crystal, space group, theory, remark, E_form [eV per atom]
KB2SbO6, R-3, r2SCAN+D3(BJ), doubtful: it includes the strain energy of another functional's geometry, -2.24
IrAl2, Immm, PBEsol, -, -0.76
NbTiGe, I4/mmm, r2SCAN, -, -0.57
MnFePdGa, F-43m, RPA@PBEsol, doubtful: it includes the strain energy of another functional's geometry, -0.24